Simulation summary

gaseous Hf(OMe)4(py), name: tetramethoxo(pyridine)hafnium
functional: G0W0@ωB97X-D3(BJ)//ωB97X-D3(BJ)
remark: not checked against measurements
binding energy of occupied level 1 (counted from the highest, with levels of like energy grouped): 9.4 eV
binding energy of occupied level 2 (counted from the highest, with levels of like energy grouped): 9.8 eV
binding energy of occupied level 3 (counted from the highest, with levels of like energy grouped): 10.1 eV
binding energy of occupied level 4 (counted from the highest, with levels of like energy grouped): 10.1 eV
binding energy of occupied level 5 (counted from the highest, with levels of like energy grouped): 10.5 eV
binding energy of occupied level 6 (counted from the highest, with levels of like energy grouped): 11.1 eV